Computed values

[r2SCAN] Pd8Au intermetallic (space group I4/mmm, tetragonal), (100) face, slab thickness = 12.4 Å (remark: doubtful): N(E) within ~0.2 eV of E_F = 1.993 states/eV per atom
[DD-r2SCANH] CaGa4O7 (space group C2/c), Mo substituting for Ca, 1 in 4: calculated electronic gap between occupied and empty levels = 2.679 eV, total spin magnetic moment of the cell = 4 μB, largest local magnetic moment (spin contribution) = 2.645 μB
[BEEF-vdW] (100) Ag2CaGeS4 surface (space group I222, orthorhombic), slab thickness = 13.5 Å: ionization energy = 5.94 eV
[MS2] alpha-As2Te3 (space group C2/m), V substituting for Te (site 3 of 3), 1 in 18 (remark: doubtful: the moment doesn't fit the electron count, so bands are partly filled on this k-mesh): total spin magnetic moment of the cell = 2 μB, largest local magnetic moment (spin contribution) = 2.087 μB
[r2SCAN] (11-20) Cd2Mg2S3Te surface (space group P3m1, trigonal), slab thickness = 6.3 Å: ionization energy = 5.78 eV
[MACE-MPA-0 (machine-learned potential)] In2Ti2O7 (space group C2/m), (110) surface, 15.6 Å film: surface energy γ = 0.90 J/m^2
[PBEsol] magnesium yttrium selenide MgY2Se3, (001)-oriented film, slab thickness of about 9 Å, surface indexed in the ordered cell: work function φ = 2.40 eV
[HSE06] Si3C2Ge (space group Pmn21), (100) surface, 9.3 Å film (remark: doubtful: it includes the strain energy of another functional's geometry): surface energy γ = 1.62 J/m^2
[PBEsol] HfFe6Ga6 intermetallic (space group Immm, orthorhombic), neutral antisite Hf on the Ga sublattice (site 1 of 3), 26-atom simulation cell, with respect to the elemental phases: formation energy E_f = -0.28 eV
[AM05] Y4SiSe3 (space group I4/mmm), neutral Se vacancy (site 2 of 2), 32-atom cell: N(E) within ~0.4 eV of E_F = 0.381 states/eV per atom
[r2SCAN] Rb2GeClIBr2 (space group Immm, orthorhombic): average distance from I to the nearest atom = 2.877 angstrom
[PBEsol] ZrPtCuAl intermetallic (space group F-43m, cubic), (110) face, slab thickness = 8.9 Å: calculated band gap E_g = 0.00 eV
[MACE-MPA-0 (machine-learned potential)] Hf8B3C5 (space group I4/mmm, tetragonal): Voigt–Reuss–Hill shear modulus = 144.0 GPa, modulus of elasticity (Hill average) = 356.4 GPa, ω_max(Γ) of the simulation cell = 596.7 cm⁻¹, energy relative to the composition-weighted average of HfC and HfB in their Fm-3m forms = 47.36 meV atom⁻¹, Poisson's ratio (Voigt–Reuss–Hill average) = 0.237, polycrystalline longitudinal elastic wave velocity v_l = 5.926 km/s
[PET-OMat-S (machine-learned potential)] HfIr2Zn intermetallic (space group Fm-3m, cubic), (110) face, slab thickness = 4.4 Å: surface energy γ = 1.79 J/m^2
[PET-OMAD-S (machine-learned potential)] Sc3Rh2In3 intermetallic (space group P-62m, hexagonal): volume = 19.2 A^3/atom
[PBEsol] titanium niobium silicide TiNbSi (space group P-62m, hexagonal), (10-10) face, slab thickness = 11.7 Å: N(E) within ~0.2 eV of E_F = 0.842 states/eV per atom